Formula	Symmetry	Functional	Remark	Result	expt.
LiIrS2	P-3m1	DFT (r2SCAN)	-	frequency of the lowest Γ-point optical mode (negative values denote imaginary frequencies) 163.6 cm-1; relative permittivity ε_r (electronic contribution, averaged over directions) 10.02; orientationally averaged refractive index in the long-wavelength limit 3.166	-
Mg2SiO4	P-3m1	HSE06+BSE	-	E_b (lowest direct exciton) 0.751 eV; n(589 nm) with excitonic effects 1.719	Mg2SiO4 (olivine): refractive index = 1.651 (at 589 nm, mean index)
SiGe3S4Se4	Imm2	SCAN	-	conduction-band effective mass 0.26 m_e	-
La3Zn2Ge	P4/mmm	DFT-PBEsol	-	frequency of the lowest Γ-point optical mode (negative values denote imaginary frequencies) 44.95 cm-1	-
SnC7Si4	P1	GFN1-xTB (tight binding)	-	frequency of the lowest Γ-point optical mode (negative values denote imaginary frequencies) 122.8 cm-1	-
Ge3S2Se	Cmcm	PET-OMAD-S (machine-learned potential)	-	ΔE_f -0.26 eV atom⁻¹	-
Al5P3Sb2	R3m	AM05	-	theoretical band gap 0.23 eV	-
Hf3Zn	P4/mmm	DFT (r2SCAN)	-	frequency of the lowest Γ-point optical mode (negative values denote imaginary frequencies) 86.08 cm-1; phonon-limited in-plane resistivity ρ_ab at room temperature 34.09 micro-ohm cm; ρ_ph(300 K) along c 86.90 micro-ohm cm; total EPC strength λ 0.583; electronic mean free path ℓ at room temperature 3.095 nm	-
SnGeCO6	P312	hybrid DFT (HSE06)	-	ΔE_f -0.74 eV atom⁻¹	-
BaMgAu2Sn	I-4m2	SevenNet-0 (machine-learned potential)	-	frequency of the lowest Γ-point optical mode (negative values denote imaginary frequencies) 41.77 cm-1	-
Y3PdZn2	P-3m1	HSE12s	without LO-TO splitting	maximum zone-center phonon frequency (no LO-TO splitting) 170 cm-1	-
ZrSn3S7Se	R3m	PET-OMat-S (machine-learned potential)	-	stiffness matrix element C44 17.36 GPa; isotropic Poisson ratio (VRH) 0.249; polycrystalline longitudinal sound velocity 3.852 km s⁻¹; polycrystalline shear wave velocity 2.226 km s⁻¹; Debye temperature from elastic wave velocities 252.2 K	-